DFT results

According to r2SCAN with a full core hole, an O atom (neighbours Zn at 2.05 Å (which has 4 O), In at 2.14 Å (5 O), In at 2.17 Å (6 O), In at 2.27 Å (5 O); 2.54 Å from the defect) at an O vacancy (charge 0; the missing O was bonded to 3 In and 1 Zn; nearest metals In at 1.7 Å, In at 2.1 Å, Zn at 2.4 Å, In at 2.7 Å and Zn at 3.1 Å) in In-Ga-Zn oxide (amorphous, 4:2:3 metal atomic ratio) (1 eV smearing, energy calibration from the experimental ZnO peak position) (remark: not checked against measurements; a learned potential made the glass; it may ionize in a larger cell) has a X-ray absorption cross-section σ at O K-edge peak 1 of 3 of 1.06 Mb, an O K-edge absorption cross section at the 2nd of 3 peaks of 0.61 Mb and an oxygen K-edge X-ray absorption cross section at peak 3 of 3 of 0.59 Mb.
At the r2SCAN+rVV10 level, bis(dimethylamino)dimethylsilane adsorbed on pristine Cu(111) (0.88 nm² supercell) shows a shortest distance from the molecule's N to the surface's Cu of 2.35 angstrom, a maximum Si-N bond elongation upon adsorption of 3 % and a net QTAIM (Bader) charge of the adsorbed species of 0.01 e.
According to ωB97M-V//ωB97X-D3(BJ), bond scission in a free CoCl<sub>2</sub>(AsH<sub>3</sub>) molecule to form CoCl<sub>2</sub> and AsH<sub>3</sub> (remark: not checked against measurements) has a bond dissociation energy at 0 K of 0.49 eV.
At the r2SCAN+rVV10 level, one NH3 molecule in densified amorphous SiO2 (at one cell's lowest site, centred 2.89 Å from the nearest atom of the undisturbed glass, closest contact H to O 2.24 Å, at rest) (remark: the glass is a bond-switching model) shows a q<sub>Bader</sub>(molecule) of 0.01 e, a greatest distance between bonded atoms of the molecule of 1.021 angstrom, a Δr<sub>max</sub> of the host atoms of 0.15 angstrom and a strain energy stored in the glass of 0.06 eV.
At the RPBE level, the Σ97 (5 5 12)[1-10] symmetric tilt grain boundary in bcc Mo (remark: not checked against measurements) shows a work of separation per unit area of 4.17 J m⁻².
According to r2SCAN+rVV10 on rescaled rev-vdW-DF2 geometries, substitutional Hf at the Ta site 1.3 Å below the Al-terminated Al<sub>3</sub>Ta(110) surface (remark: the same calculation in rev-vdW-DF2 missed its lab check on pure metals) has an E<sub>sub</sub> (Hf replacing Ta, solid Hf and Ta as references) of -0.25 eV and an E<sub>seg</sub> (vs. equivalent site 4.0 Å deep, negative when this site is preferred) of -0.17 eV.
At the r2SCAN-D4//ωB97X-D3(BJ) level, dissociative electron capture by gaseous CO(OH)<sub>2</sub> to form atomic oxygen and C(OH)<sub>2</sub>⁻ (a loose cluster of fragments) (parent molecule: carbonic acid) (remark: not checked against measurements) shows a thermodynamic threshold (T = 0 K) of 5.10 eV.
According to HSE06 on r2SCAN geometries, a Zn atom (bonded to 4 O; 3.77 Å from the defect) at an O vacancy (charge +2; the missing O was bonded to 1 Ga and 3 Zn; nearest metals Ga at 2.3 Å, Zn at 2.6 Å, Zn at 3.1 Å, Zn at 3.5 Å and Ga at 3.6 Å) in amorphous InGaZnO4 of low density (5.53 g/cm³) (remark: such values missed their lab check; a learned potential made the glass; the sign means little, as η is near 1) has a ⁶⁷Zn quadrupole coupling C_Q (eQV_zz/h) of 24.4 MHz.
At the r2SCAN+rVV10 level, the reaction CH3(g) + H* → CH4(g) (abstraction by a radical) at a surface P atom on H-passivated InP(001) with a 2×2 reconstruction (one H atom per surface dimer, 1.39 nm² supercell) shows a TS distance between the C and H atoms that become bonded of 1.93 angstrom, a TS bond length of the P–H bond that is cleaved of 1.45 angstrom and a lower bound on the imaginary frequency of the transition state of 92 cm⁻¹.
At the HSE level, interstitial Zn in diamond cubic Si [Fd-3m] (in its lowest form at each charge) shows a charge-state transition level (+2/+1) referenced to the VBM of 0.31 eV, a dε(+2/+1)/dP, referenced to the VBM of -1 meV/GPa and a d[E<sub>C</sub> − ε(+2/+1)]/dP of -17 meV/GPa.
At the DD-RSH-CAM level, interstitial P in 2H-MoS2 [P63/mmc] shows a shortest P–S separation, defect charge 0 of 1.92 angstrom and a shortest P–S separation, defect charge -1 of 1.89 angstrom.
At the TASK level, an O vacancy near the interface of m-HfO<sub>2</sub>(001) on a-SiO<sub>2</sub> (z = 0.2 Å into m-HfO<sub>2</sub>, with z = 0 at interface 1) (remark: one site in one model; a metastable level in HSE06; the same calculation in HSE06 missed its lab check) shows a (+1/0) charge transition level above the VBM of monoclinic HfO<sub>2</sub> of 2.47 eV.
According to r2SCAN+rVV10, tetragonal (P42/nmc) Hf0.5Zr0.5O2 with Gd on 6.25% of the cation sites and F on 3.12% of the anion sites (stress-free, one quasi-random Hf15Zr15Gd2O62F2 cell) has a crystal volume per cation-sublattice site of 33.80 Å³.
At the optB88-vdW//rev-vdW-DF2 level, CH<sub>3</sub>NCH<sub>2</sub> on Al-terminated γ-TiAl(110) (remark: the same calculation in rev-vdW-DF2 missed its lab check) shows a ΔE<sub>ads</sub> (negative for stable adsorption) of -1.52 eV and a ΔE<sub>f</sub> (vs. CH<sub>4</sub>(g), NH<sub>3</sub>(g), H<sub>2</sub>(g)) of 1.53 eV.
According to r2SCAN+rVV10, NH<sub>3</sub> on an otherwise clean Ni(100) surface (molecular adsorption, coverage 1.04 nm⁻²) has a net Bader charge of the adsorbate of 0.12 e, a ΔΦ of -0.98 eV and an absolute net spin population of the adsorbate from Hirshfeld analysis of 0.02 μB.
At the rev-vdW-DF2 level, tetragonal rutile vanadium dioxide (remark: has imaginary modes; open d shells are described poorly without a U) shows a relative energy of a competing Pbca phase (this structure = 0) of 0.020 eV per atom and a relative energy of a competing P21/c phase (this structure = 0) of 0.000 eV per atom.
At the r²SCAN level, P on Si's site at the Si core of the basal 30° Shockley partial in SiC [P63mc] (4H polytype, Burgers vector 1/3⟨1-100⟩, line along ⟨11-20⟩, glide plane (0001), core structure: glide set, with its core atoms paired along the line, one defect per 12.3 Å of line) shows a shortest interatomic distance from P in the bulk crystal (charge state +1) of 1.82 angstrom and a Löwdin partial charge of P in the bulk for the +1 charge state of 1.30 e.
At the ωB97M-V//ωB97X-D3(BJ) level, gaseous YCl(NCO) (name: chloro(isocyanato)yttrium) (remark: not checked against measurements) shows an adiabatic electron affinity (EA_a) of 1.61 eV.
At the r2SCAN+rVV10 level, a slab model of the orthorhombic Pbcn HfO<sub>2</sub> (100) surface (free-standing, 6 cation layers) (4.9 × 5.7 × 5.2 Å cell setting, bare surfaces, lateral lattice parameters relaxed, areas from the unrelaxed slab) (remark: not checked against measurements) shows an average cation Bader charge in cation layer 1 from the surface (averaged over both surfaces) of 2.54 e, an average cation Bader charge in cation layer 2 from the surface (averaged over both surfaces) of 2.67 e and an average cation Bader charge in cation layer 3 from the surface (averaged over both surfaces) of 2.67 e.
At the r²SCAN level, amorphous Pd78Cu6Si16 (without spin, neighbours within 0.45 Å of the summed covalent radii) (remark: a learned potential made the glass) shows an average number of Cu neighbors around Cu of 0.56, a mean number of Pd neighbours of Cu of 9.44, a mean number of Si neighbours of Cu of 0.50, a mean number of Cu neighbours of Pd of 0.73, an average number of Pd neighbors around Pd of 9.53 and a mean number of Si neighbours of Pd of 1.67.
According to r²SCAN, the V<sub>O</sub>-H<sub>i</sub> complex in β-gallium oxide (oxygen site having 4 gallium neighbours, mean distance 2.01 Å, excess of spin-up over spin-down worth 0 μB at charge +3 and 1 μB at charge +2, charge +2 relaxed to a metastable form) (remark: one charge is never the lowest (negative U); the pair isn't bound at some charges; the host also self-traps holes; such energies were too low in their lab check) has a classical (Franck-Condon) emission energy for radiative hole capture at charge +2 of 1.71 eV.
At the r2SCAN+rVV10 level, the reaction Hf(MeCp)2Me(OMe) → Hf(MeCp)2(OMe)* + Me* (Hf(MeCp)2Me(OMe) = methoxo(methyl)bis(methylcyclopentadienyl)hafnium) at a full inhibitor layer of acetylacetone (enol) (bound by Hacac → C5H7O2* + ½ H2; 2.7 per nm²) on pristine W(110) (1.48 nm² supercell) (remark: not checked against measurements; the inhibitors move aside, over an unknown barrier) shows a ΔE, separated reactants → adsorbed products of 1.00 eV.
At the LDA level, wurtzite AlN with Y on 8.33% of the cation sites ((0001) film at 0% biaxial strain, one quasi-random Al44Y4N48 cell, single domain) (remark: the same calculation in r2SCAN+rVV10 missed its lab check) shows a piezoelectric charge constant d<sub>33</sub>,f of a clamped film, perpendicular to the film plane of 5.94 pm/V.
At the HSE level, K<sub>Ge</sub> in tetragonal ordered Ge<sub>0.25</sub>Si<sub>0.75</sub> [P-4m2, No. 115] (chemically ordered alloy) shows a shortest K–Si separation, defect charge +1 of 2.94 angstrom, an off-center displacement of K (charge state +1) of 1.19 angstrom, a shortest K–Si separation, defect charge 0 of 2.94 angstrom, an off-center displacement of K (charge state 0) of 1.10 angstrom, a shortest K–Si separation, defect charge -1 of 3.03 angstrom and an off-center displacement of K (charge state -1) of 1.11 angstrom.
According to B2GP-PLYP-D3(BJ)//ωB97X-D3(BJ), the appearance of F⁺ from gaseous IrO<sub>2</sub>F under electron impact (co-products: IrO<sub>2</sub> + 2 e⁻) (remark: not checked against measurements) has a thermodynamic threshold (T = 0 K) of 21.50 eV.
At the PBEsol ΔSCF on HSE06 geometries level, an O atom (bonded to 1 H at 0.97 Å and 2 Ga at 1.95 Å; bonded to the added H; 4.1 Å into the amorphous InGaZnO4 from the interface) at N on O's site with added H (charge +4; spin moment 2 μB; 2.6 Å into the amorphous InGaZnO4 from the interface) in a stack of simulation model 2 of a non-crystalline SiO<sub>2</sub> layer over non-crystalline InGaZnO<sub>4</sub> (remark: atoms' shifts narrowly missed their lab check; one small model of the interface; the mean of any spin-split line; includes a wider rearrangement of the stack) shows an O 1s core-level shift with respect to the mean binding energy in the interior of a-InGaZnO<sub>4</sub> without the defect of 3.04 eV.
At the BEEF-vdW on rescaled rev-vdW-DF2 geometries level, As in place of one Ir atom 2.2 Å below the Ir(111) surface (remark: the same calculation in rev-vdW-DF2 missed its lab check on pure metals) shows an As-on-Ir defect formation energy E<sub>f</sub> (chemical potentials: gas-phase AsH<sub>3</sub> − 3/2 H<sub>2</sub> for As, elemental solid for Ir) of 0.45 eV and an E<sub>seg</sub> (vs. equivalent site 4.4 Å deep, negative when this site is preferred) of -0.33 eV.
According to ωB97M-V/SMD//B3LYP-D4, the aqueous cleavage of the Si-O bond of Si(OH)2-O in the ring Si(OH)2O(Si(OH)2O) (a cluster model of strained SiO2) by HF with H3O⁺ (3 further explicit waters, etchant at 1 mol/L, its parts already together, associative path) (remark: this method missed its lab check) has a relative Gibbs energy of the pre-reactive complex (25 °C, separated reactants as zero) of 24.9 kJ mol⁻¹, a Gibbs energy change at 25 °C on going from the separated reactants to transition state 1 (Si-F formation accompanied by 2 H transfers) of 30.5 kJ mol⁻¹, a Gibbs free energy of the first intermediate (adduct) relative to the separated reactants at 25 °C of -10.2 kJ mol⁻¹, a Gibbs free energy change from the separated reactants to the second intermediate, an adduct, at 25 °C of -5.5 kJ mol⁻¹ and a free energy of the product complex with respect to the isolated reactants at 25 °C of -88.0 kJ mol⁻¹.
According to ωB97M-V/C-PCM//B3LYP-D4, the aqueous cleavage of the Si-C bond of Si(OH)3-C≡CH (a cluster model of a low-k film, as made or after a plasma) by HF (3 additional explicit H₂O, etchant at 1 mol L⁻¹, associative reaction path) (remark: this method missed its lab check) has an overall free-energy barrier ΔG‡ (25 °C, largest climb from the reactants or any earlier minimum) of 94.6 kJ mol⁻¹ and a log10 k (Eyring, per bond, k in s⁻¹, 25 °C, 1 M etchant) of -3.8.
According to PBEsol ΔSCF on r2SCAN+rVV10 geometries, a surface Al atom (bonded to 6 Ru and 3 Al, and to O of the adsorbate; 0.1 Å above the adsorbate-free surface's top heavy atom) beside intact adsorbed SO2 on bare RuAl(110) surface (adsorbed at a surface density of 1.00 × 10¹⁴ per cm²) (remark: its lab check passed, but had no case like this) has a ΔE<sub>B</sub>(Al 2p3/2) relative to the substrate line of 0.65 eV.
According to r2SCAN+rVV10, a perovskite (SrTiO<sub>3</sub>)_4 cell with Al occupying 1 and Ta occupying 1 of the Ti positions (most stable ordering identified (P4/m), optimized at zero stress) (remark: not checked against measurements) has a VBM O fraction of 0.97, a CBM Ti fraction of 0.67 and a CBM Ta fraction of 0.29.
At the LAK ΔSCF on r2SCAN geometries level, a Ga atom (with a share of the trapped electrons; neighbours O at 1.91, 1.93 and 1.93 Å; nearest metal Zn at 2.54 Å; 1.61 Å from the defect) at an O vacancy (charge 0; the missing O was bonded to 2 Ga and 2 Zn; nearest metals Zn at 1.6 Å, Ga at 1.6 Å, Zn at 2.2 Å, Ga at 2.3 Å and Ga at 3.2 Å) in amorphous gallium-zinc oxide (5:1 Ga:Zn) (remark: not checked against measurements; a learned potential made the glass) shows a Ga 2p core-level binding energy shift relative to the Ga average in the defect-free film of -0.69 eV.